Computed values

Task: estimate the HSE06 hybrid DFT result for MgZn<sub>4</sub>Se<sub>2</sub>STe<sub>2</sub> (space group Cm, monoclinic).
Answer: highest zone-centre vibration of the computed cell 332.9 cm⁻¹ and energy of mixing from MgZn4Se3Te2 and MgZn4S3Te2 in the Cm structure 2.161 meV/atom

Task: estimate the r2SCAN meta-GGA result for PbSeS (space group Ima2, orthorhombic).
Answer: highest zone-centre vibration of the computed cell 385.2 cm⁻¹

Q: What does r2SCAN meta-GGA give for BaSrIrNiO<sub>6</sub> (space group F-43m, cubic)?
A: The highest zone-centre vibration of the computed cell is 735.8 cm⁻¹ and the largest spin moment on one atom is 1.771 μB.

Q: What does HSE06 hybrid DFT give for cubic BaZrO3 (space group Pm-3m)?
A: The highest zone-centre vibration of the computed cell is 811.7 cm⁻¹.

Q: What does HSE06 hybrid DFT give for Cu<sub>2</sub>GaAlSeS<sub>3</sub> (space group P1, triclinic)?
A: The highest zone-centre vibration of the computed cell is 433.8 cm⁻¹ and the energy of mixing from Cu2GaAlSe4 and Cu2GaAlS4 in the I-4 structure is 5.430 meV/atom.

Task: estimate the r²SCAN+D3(BJ) result for CuCl<sub>3</sub> (space group C2/m, monoclinic) ([001] axis strained uniaxially by -1.2%).
Answer: highest zone-centre vibration of the computed cell 296.2 cm⁻¹, largest spin moment on one atom 0.782 μB, energy relative to the unstrained cell 0.219 meV/atom and uniaxial stress, positive in tension -0.280 GPa

Task: estimate the r2SCAN meta-GGA result for L11 CuNi.
Answer: highest zone-centre vibration of the computed cell 294.7 cm⁻¹

Q: What does DFT (PBEsol) give for BaSrAlGa3O8 (space group P3)?
A: The highest zone-centre vibration of the computed cell is 871.9 cm⁻¹.

Task: estimate the DFT (PBEsol) result for CsK2I3 (space group P-3m1).
Answer: highest zone-centre vibration of the computed cell 123.4 cm⁻¹

Q: What does DFT (PBEsol) give for ZnBeSe2 (space group I-42d)?
A: The highest zone-centre vibration of the computed cell is 524.2 cm⁻¹.

Q: What does MACE-MPA-0+D3(BJ) (machine-learned potential) give for CuBO2 (space group C2/c)?
A: The highest zone-centre vibration of the computed cell is 1035 cm⁻¹.

Q: What does GAM give for Cu<sub>2</sub>HgSiSeS<sub>3</sub> (space group Cm, monoclinic)?
A: The highest zone-centre vibration of the computed cell is 475.7 cm⁻¹ and the energy of mixing from Cu2HgSiS4 and Cu2HgSiSe4 in the I-42m structure is 4.088 meV/atom.

Q: What does DFT (PBEsol) give for LiSrCuCl<sub>5</sub>F (space group P1, triclinic)?
A: The highest zone-centre vibration of the computed cell is 404.6 cm⁻¹, the largest spin moment on one atom is 0.770 μB and the energy of mixing from LiSrCuF6 and LiSrCuCl6 in the P312 structure is -10.78 meV/atom.

Task: estimate the r2SCAN meta-GGA result for SrMgCdAs<sub>2</sub>O<sub>8</sub> (space group R3, rhombohedral).
Answer: highest zone-centre vibration of the computed cell 916.9 cm⁻¹

Task: estimate the r2SCAN meta-GGA result for K<sub>3</sub>AgAu<sub>2</sub>Cl<sub>6</sub> (space group C2/m, monoclinic).
Answer: highest zone-centre vibration of the computed cell 337.6 cm⁻¹

Task: estimate the HSE06+D3(BJ) result for Zr<sub>3</sub>SnSe<sub>8</sub> (space group R-3m, rhombohedral).
Answer: highest zone-centre vibration of the computed cell 272.0 cm⁻¹ and energy of mixing from SnSe2 and ZrSe2 in the R-3m structure 46.89 meV/atom

Q: What does HSE12 give for HgIn<sub>2</sub>Te<sub>4</sub> (space group P-42m, tetragonal)?
A: The highest zone-centre vibration of the computed cell is 180.0 cm⁻¹.

Q: What does PET-OMAD-S (machine-learned potential) give for LiHfSe<sub>2</sub> (space group P-3m1, trigonal)?
A: The highest zone-centre vibration of the computed cell is 315.7 cm⁻¹.

Q: What does r2SCAN meta-GGA give for Cs₃RbK₂Au₃Cl₃ (space group Cm)?
A: The highest zone-centre vibration of the computed cell is 124.2 cm⁻¹ and the energy of mixing from CsRbAuCl and CsKAuCl in the R3m structure is 0.880 meV/atom.

Task: estimate the r2SCAN meta-GGA result for Mg2ZrTi3O10 (space group Cm).
Answer: highest zone-centre vibration of the computed cell 776.7 cm⁻¹ and energy of mixing from MgTi2O5 and MgZr2O5 in the Cmcm structure 16.54 meV/atom

Q: What does HSE06 hybrid DFT give for Ba<sub>2</sub>Sr<sub>2</sub>AsSe<sub>2</sub>I (space group P2/m, monoclinic)?
A: The highest zone-centre vibration of the computed cell is 147.2 cm⁻¹ and the energy of mixing from Ba4AsSe2I and Sr4AsSe2I in the P2/m structure is 19.77 meV/atom.

Q: What does SevenNet-0 (machine-learned potential) give for V<sub>3</sub>Cr<sub>7</sub>W<sub>2</sub> (space group Immm, orthorhombic)?
A: The highest zone-centre vibration of the computed cell is 243.2 cm⁻¹ and the energy of mixing from VW3 and VCr3 in the Fm-3m structure is -69.79 meV/atom.

Task: estimate the r²SCAN+rVV10 result for Pb<sub>2</sub>ZnO<sub>2</sub>Cl<sub>2</sub> (space group C2/m, monoclinic).
Answer: highest zone-centre vibration of the computed cell 577.3 cm⁻¹

Task: estimate the MACE-MPA-0 (machine-learned potential) result for SrMg2AuAg (space group Fmm2).
Answer: highest zone-centre vibration of the computed cell 243.5 cm⁻¹